Relaxed structures from a DFT study of a free-standing 1.21 nm diameter [100] nanowire of NbP (I41md); 24 atoms per repeat

They can include metastable forms, forms that only their symmetry keeps from distorting, and reference structures, such as a clean host or a free molecule. Many lattices were held, and may come from another functional.

A wire (12 Nb and 12 P atoms), relaxed in r2SCAN:
24
Lattice="3.3501 0 0 0 22.9 0 0 -11.45 19.832" pbc="T F F"
P 0 4.869 5.118
P 0 8.261 5.145
Nb 1.675 6.564 6.087
Nb 1.675 3.417 6.164
Nb 1.675 9.726 6.198
P 0 3.17 8.012
P 0 6.541 8.005
P 0 9.919 7.997
Nb 1.675 4.887 8.959
Nb 1.675 8.22 8.956
Nb 1.675 11.386 8.958
Nb 1.675 1.627 9.093
P 1.675 -0.108 10.704
P 1.675 3.223 10.91
P 1.675 6.573 10.877
P 1.675 9.913 10.874
Nb 0 1.514 11.819
Nb 0 4.901 11.847
Nb 0 8.256 11.837
P 1.675 4.888 13.749
P 1.675 1.703 13.76
P 1.675 8.15 13.787
Nb 0 3.271 14.573
Nb 0 6.526 14.555
